Compound	Space group	Theory	Excess enthalpy over a mechanical mixture of Cc InAuS3 and Cc GaAuS3 [meV atom⁻¹]
InGaAu2S6	P1	DFT-PBEsol	-1.610